We ran DFT (r2SCAN) on an isolated Te impurity in Hf6N5 [C2/m, monoclinic] and found that its dissolution energy of tellurium is 4.26 eV, its enthalpy of solution of Te at saturation is 5.56 eV and its volume change per Te solute atom is 13.7 Å^3.